Simulation summary

Task: estimate the PBEsol result for FeCo3 (space group Pmm2) (-0.5% biaxial strain in the (001) plane).
Answer: distance from Co to its farthest first-shell neighbor 2.486 angstrom and strain component in the direction normal to (001) 0.466 %